Crystal & Functional & Remark & Dissociation energy (T = 0 K) [eV] \\
\hline
neutral loss of Br from rearranged gaseous CHFBrI⁺ yielding the fragment ion CHFI⁺ & ωB97M-V//ωB97X-D3(BJ) & not checked against measurements & 1.09 \\